When Cs2GeCl5Br (I4mm) (uniaxial strain ε = -0.8% along [110]) is calculated with PET-OMat-S (machine-learned potential), the volume per atom is 33.9 Å³ per atom. When Ca4CoCuAg2N2 (I4/mmm) is calculated with r²SCAN+rVV10, the E_form is -0.49 eV per atom.